With r²SCAN+D3(BJ), we obtain for the (11-20) face of Na2ScO6I (R-3, No. 148) (5.5 Å thick layer) a surface energy of 1.48 J/m2.
Calculations on a neutral Se vacancy (next to 1 Cd, 1 Mg and 2 Zn) in magnesium cadmium zinc selenide (MgCd2ZnSe4) (Pm, No. 6) (cell size N_atoms = 32) with HSEsol yield a computed widest gap near the Fermi level of 2.006 eV and a computed gap between filled and empty levels of 2.006 eV.
With HISS+SOC, we obtain for barium lutetium oxide (Ba3Lu2O6) (I4/mmm, No. 139) a computed smallest direct gap of 4.510 eV.
With DFT-r2SCAN, we obtain for Zr4FeGa intermetallic (P4/mcc, No. 124) a density of states within about 0.4 eV of the Fermi level of 1.088 states/eV per atom.
Calculations on Ta substituting for Zr (site 3 of 3) in HfZr5P6 (C2/m) (1 in 15) with DFT-r2SCAN yield a density of states within about 0.4 eV of the Fermi level of 0.496 states/eV per atom.
Calculations on a neutral Ba vacancy in barium magnesium germanide (Ba2Mg6Ge3) (P31m, No. 157) (33-atom host supercell, chemical potentials taken from the elemental phases) with PET-OMAD-S (machine-learned potential) yield a defect formation energy of 2.83 eV.
With DFT-HSE06, we obtain for the (001) face of zirconium nickel germanide (ZrNiGe) (Pnma, No. 62) (3.6 Å thick layer) a computed band gap of 0.00 eV.
Calculations on a neutral S vacancy (site 5 of 7) in Mo4S7Se (P3m1, No. 156) (cell size N_atoms = 36) with HSE06@PBE yield a computed widest gap near the Fermi level of 0.738 eV and a computed gap between filled and empty levels of 0.738 eV.
With DFT-PBEsol, we obtain for TaV2Ni intermetallic (Ama2, No. 40) a density of states within about 0.4 eV of the Fermi level of 1.262 states/eV per atom, a highest zone-centre vibration of the computed cell of 354.8 cm⁻¹ and an energy of mixing from Ta3Ni and V3Ni in the Pm-3n structure of 30.99 meV/atom.
With DFT-PBEsol, we obtain for BaPt2In intermetallic (R-3m, No. 166) a volume of 25.2 Å³/atom.
With OFR2, we obtain for neutral antisite Ru on the Cr sublattice in niobium chromium ruthenium nitride (Nb2CrRuN2) (P4mm, No. 99) (24-atom host supercell, chemical potentials taken from the elemental phases) (remark: doubtful: it includes the strain energy of another functional's geometry) a defect formation energy of 0.61 eV.
With rMS-RPBEl, we obtain for barium nickel tin germanide (BaNiSnGe2) (Fmm2, No. 42) a density of states within about 0.4 eV of the Fermi level of 0.408 states/eV per atom.